DD-r2SCAN run on monoclinic indium gallium zinc oxide (InGaZnO4) (space group P2/m), antisite Zn on the Ga sublattice paired with a Ga vacancy defect, ordered cation arrangement, net magnetization 0 μB (q = -2), 1 μB (q = -3), local-minimum rather than ground-state structure for q = -2 (remark: one charge is never the lowest (negative U); may be a broken-symmetry spin state; the pair isn't bound at some charges; such values missed their lab check) finished: relaxation energy in charge state -2, from the equilibrium geometry of charge state -3 = 1.04 eV, electron–phonon coupling strength (Huang–Rhys factor) in charge state -2, from the geometry of charge state -3 = 38, effective harmonic phonon energy of the q = -2 potential energy curve in the -2/-3 configuration coordinate diagram = 23 meV, relaxation energy in charge state -3, from the equilibrium geometry of charge state -2 = 1.38 eV, electron–phonon coupling strength (Huang–Rhys factor) in charge state -3, from the geometry of charge state -2 = 53, effective harmonic phonon energy of the q = -3 potential energy curve in the -2/-3 configuration coordinate diagram = 23 meV
DD-r2SCAN run on wurtzite zinc(II) oxide, Te substituting for O, spin-polarized, total moment 0 μB at charge state +6 and 1 μB at charge state +5 (remark: the same atoms are lower as another defect; it has rearranged away from the named sites; one charge is never the lowest (negative U); an unsure charge correction; such values missed their lab check) finished: relaxation energy in charge state +6, from the equilibrium geometry of charge state +5 = 2.45 eV
DD-RSH-CAM run on romarchite (stannous oxide), interstitial Ta (remark: an unsure finite-size correction; a lower state may be missing; a charge may not be stable; unreliable, as a larger cell changes the relaxation energy greatly; this method missed its lab check on levels) finished: relaxation energy for hole capture in charge state +1 = 0.37 eV
HISS run on 4H-carborundum, P substituting for C paired with Ti substituting for Si, on the quasi-cubic site of C and the quasi-cubic site of Si, net spin 0 μB at charge +1 and 1 μB at charge 0 (remark: such values missed their lab check) finished: relaxation energy in charge state +1, from the equilibrium geometry of charge state 0 = 0.43 eV, electron–phonon coupling strength (Huang–Rhys factor) in charge state +1, from the geometry of charge state 0 = 6.4, effective harmonic phonon energy of the q = +1 potential energy curve in the +1/0 configuration coordinate diagram = 61 meV, relaxation energy in charge state 0, from the equilibrium geometry of charge state +1 = 0.44 eV, electron–phonon coupling strength (Huang–Rhys factor) in charge state 0, from the geometry of charge state +1 = 6.6, effective harmonic phonon energy of the q = 0 potential energy curve in the +1/0 configuration coordinate diagram = 60 meV
HSE run on diamond cubic elemental silicon (space group Fd-3m), interstitial C paired with interstitial N, spin-polarized, total moment 1 μB at charge state 0 and 0 μB at charge state -1 (remark: such values missed their lab check) finished: relaxation energy in charge state 0, from the equilibrium geometry of charge state -1 = 0.09 eV, electron–phonon coupling strength (Huang–Rhys factor) in charge state 0, from the geometry of charge state -1 = 2.5, effective harmonic phonon energy of the q = 0 potential energy curve in the 0/-1 configuration coordinate diagram = 36 meV, relaxation energy in charge state -1, from the equilibrium geometry of charge state 0 = 0.09 eV, electron–phonon coupling strength (Huang–Rhys factor) in charge state -1, from the geometry of charge state 0 = 2.5, effective harmonic phonon energy of the q = -1 potential energy curve in the 0/-1 configuration coordinate diagram = 37 meV
HISS run on diamond-cubic germanium, N on a lattice site paired with Sn on a lattice site, spin-polarized, total moment 1 μB at charge state 0 and 0 μB at charge state -1 (remark: such values missed their lab check) finished: relaxation energy in charge state 0, from the equilibrium geometry of charge state -1 = 0.33 eV, relaxation energy in charge state -1, from the equilibrium geometry of charge state 0 = 0.41 eV
DD-r2SCAN run on wurtzite AlN (space group P63mc), vacancy of Al next to a vacancy of N, net spin 1 μB at charge +3 and 0 μB at charge +2, in a metastable form at charge +2 (remark: the spin is unsure; may be a broken-symmetry spin state; such values missed their lab check) finished: relaxation energy in charge state +3, from the equilibrium geometry of charge state +2 = 0.85 eV, electron–phonon coupling strength (Huang–Rhys factor) in charge state +3, from the geometry of charge state +2 = 14, effective harmonic phonon energy of the q = +3 potential energy curve in the +3/+2 configuration coordinate diagram = 54 meV, relaxation energy in charge state +2, from the equilibrium geometry of charge state +3 = 0.70 eV, electron–phonon coupling strength (Huang–Rhys factor) in charge state +2, from the geometry of charge state +3 = 11, effective harmonic phonon energy of the q = +2 potential energy curve in the +3/+2 configuration coordinate diagram = 54 meV
DD-r2SCAN run on CuAu-I ordered In0.5Ga0.5As, Pd substituting for Ga, spin-polarized, total moment 0 μB at charge state +1 and 1 μB at charge state 0 (remark: such values missed their lab check) finished: relaxation energy in charge state +1, from the equilibrium geometry of charge state 0 = 0.05 eV, electron–phonon coupling strength (Huang–Rhys factor) in charge state +1, from the geometry of charge state 0 = 2.7, effective harmonic phonon energy of the q = +1 potential energy curve in the +1/0 configuration coordinate diagram = 13 meV, relaxation energy in charge state 0, from the equilibrium geometry of charge state +1 = 0.05 eV, electron–phonon coupling strength (Huang–Rhys factor) in charge state 0, from the geometry of charge state +1 = 2.9, effective harmonic phonon energy of the q = 0 potential energy curve in the +1/0 configuration coordinate diagram = 14 meV
HSE run on wurtzite GaN (space group P63mc), Mn on Ga's site next to Sn on Ga's site, net spin 4 μB at charge +1 and 5 μB at charge 0 (remark: such values missed their lab check) finished: relaxation energy in charge state +1, from the equilibrium geometry of charge state 0 = 0.65 eV, electron–phonon coupling strength (Huang–Rhys factor) in charge state +1, from the geometry of charge state 0 = 12, effective harmonic phonon energy of the q = +1 potential energy curve in the +1/0 configuration coordinate diagram = 48 meV, relaxation energy in charge state 0, from the equilibrium geometry of charge state +1 = 0.73 eV, electron–phonon coupling strength (Huang–Rhys factor) in charge state 0, from the geometry of charge state +1 = 14, effective harmonic phonon energy of the q = 0 potential energy curve in the +1/0 configuration coordinate diagram = 48 meV
HISS run on anatase titania (space group I4_1/amd), Sc substituting for Ti, spin-polarized, total moment 1 μB at charge state 0 and 0 μB at charge state -1 (remark: the same atoms are lower as another defect; such values missed their lab check) finished: relaxation energy in charge state 0, from the equilibrium geometry of charge state -1 = 1.54 eV, electron–phonon coupling strength (Huang–Rhys factor) in charge state 0, from the geometry of charge state -1 = 34, effective harmonic phonon energy of the q = 0 potential energy curve in the 0/-1 configuration coordinate diagram = 41 meV, relaxation energy in charge state -1, from the equilibrium geometry of charge state 0 = 1.68 eV, electron–phonon coupling strength (Huang–Rhys factor) in charge state -1, from the geometry of charge state 0 = 35, effective harmonic phonon energy of the q = -1 potential energy curve in the 0/-1 configuration coordinate diagram = 44 meV
HISS run on cubic diamond (carbon), B-vacancy complex, spin-polarized, total moment 2 μB at charge state -1 and 1 μB at charge state -2 (remark: the pair isn't bound at some charges; such values missed their lab check) finished: relaxation energy in charge state -1, from the equilibrium geometry of charge state -2 = 0.20 eV, electron–phonon coupling strength (Huang–Rhys factor) in charge state -1, from the geometry of charge state -2 = 2.9, effective harmonic phonon energy of the q = -1 potential energy curve in the -1/-2 configuration coordinate diagram = 69 meV, relaxation energy in charge state -2, from the equilibrium geometry of charge state -1 = 0.18 eV, electron–phonon coupling strength (Huang–Rhys factor) in charge state -2, from the geometry of charge state -1 = 2.8, effective harmonic phonon energy of the q = -2 potential energy curve in the -1/-2 configuration coordinate diagram = 65 meV
HSE run on beta-trisilicon tetranitride, Mg substituting for Si paired with Ti substituting for Si, spin-polarized, total moment 0 μB at charge state -2 and 1 μB at charge state -3 (remark: the pair isn't bound at some charges; such values missed their lab check) finished: relaxation energy in charge state -2, from the equilibrium geometry of charge state -3 = 0.75 eV, electron–phonon coupling strength (Huang–Rhys factor) in charge state -2, from the geometry of charge state -3 = 10, effective harmonic phonon energy of the q = -2 potential energy curve in the -2/-3 configuration coordinate diagram = 63 meV, relaxation energy in charge state -3, from the equilibrium geometry of charge state -2 = 0.73 eV, electron–phonon coupling strength (Huang–Rhys factor) in charge state -3, from the geometry of charge state -2 = 10, effective harmonic phonon energy of the q = -3 potential energy curve in the -2/-3 configuration coordinate diagram = 59 meV